{"formula": "HfPtS2Se2", "sg": "Pm", "xc": "r2SCAN+D3(BJ)", "lattice constant a [Å]": 5.955, "lattice constant b [Å]": 3.653, "lattice constant c [Å]": 6.012, "density [g/cm³]": 7.563, "mean distance to the nearest neighbour [Å]": 2.473, "β of the conventional cell [°]": 90.45}
{"formula": "ZnCr2O4", "sg": "I41/amd", "case": "neutral Zn vacancy, 28-atom cell", "xc": "DFT (PBE)", "net spin moment of the cell [μB]": 0.000, "largest spin moment on one atom [μB]": 2.217}
{"formula": "cubic Sc4CN3", "sg": "No. 221", "xc": "DFT (PBEsol)", "density of states within about 0.4 eV of the Fermi level [states/eV per atom]": 0.247, "shear modulus (Hill average) [GPa]": 139.9, "Young's modulus (Hill average) [GPa]": 340.2, "highest zone-centre vibration of the computed cell [cm⁻¹]": 535.3, "energy of mixing from ScN and ScC in the Fm-3m structure [meV/atom]": 22.03, "Poisson's ratio (Hill average)": 0.215}
{"formula": "A15 Nb3Ge", "sg": "Pm-3n", "xc": "DFT (PBEsol)", "remark": "doubtful: the average over energy may be far from the value at the Fermi level itself, and can even change the other way", "density of states within about 0.4 eV of the Fermi level [states/eV per atom]": 1.019}
{"formula": "orthorhombic chromium oxybromide", "sg": "No. 59", "xc": "rev-vdW-DF2", "net moment [μB per atom]": 1.00}
{"formula": "pyrite-type PtSb2", "sg": "Pa-3", "case": "(001) surface, 6.5 Å film", "xc": "r2SCAN meta-GGA", "electron affinity [eV]": 4.49}
{"formula": "trigonal MgMnMo2N4 (11-20) surface", "sg": "No. 164", "case": "5.7 Å thick layer", "xc": "DFT (PBEsol)", "remark": "doubtful", "largest spin moment on one atom [μB]": 2.605}
{"formula": "MnTe", "sg": "Fm-3m", "case": "(110) surface, 7.9 Å film", "xc": "DFT (PBEsol)", "remark": "not the ground state", "net moment [μB per atom]": 2.25}
{"formula": "AlBN2", "case": "(010) thin film, ~10 Å thick, indexed on the ordered crystal's axes", "xc": "HSE06 hybrid DFT", "calculated band gap [eV]": 3.22}
{"formula": "hexagonal silica", "sg": "No. 182", "case": "germanium atom occupying a silicon lattice site, 1 in every 12 substituted", "xc": "HSE06 hybrid DFT", "calculated widest gap near the Fermi level [eV]": 7.013, "calculated gap between filled and empty levels [eV]": 7.013, "measured": "undoped SiO2 (amorphous, fused silica): band gap = 8.9 eV"}
{"formula": "rhombohedral GaAl3P3As (11-20) surface", "sg": "No. 160", "case": "7.8 Å thick layer", "xc": "DFT-LDA", "surface energy [J/m²]": 0.98}
{"formula": "gallium nitride (10-10) surface", "case": "11.0 Å thick layer", "xc": "r2SCAN meta-GGA", "ionization potential [eV]": 5.88, "measured": "GaN (P63mc): ionisation energy = 7.5 eV (p-type; sum of electron affinity and band gap)"}